1. MgV6P4 in P-6m2, hexagonal, antimony atom occupying a phosphorus lattice site (Sb_P) (6-fold site), substituted fraction x = 1/12: r2SCAN+SOC DOS within ~0.4 eV of EF 0.770 states/eV per atom
2. La3CoBi in R-3m, Al substituting for Co, 1 in 7: HSE DOS within ~0.4 eV of EF 0.683 states/eV per atom